DFT results

Task: estimate the mBEEF result for Sr3MoO6 (C2/m) (under 10 GPa).
Answer: absorption edge at α = 10 μm⁻¹ 3.398 eV, reflectance at 589 nm 15.42 %, n(589 nm) 2.293, imaginary part of the refractive index at 589 nm 0.000, n(193 nm) 1.697 and imaginary part of the refractive index at 193 nm 0.041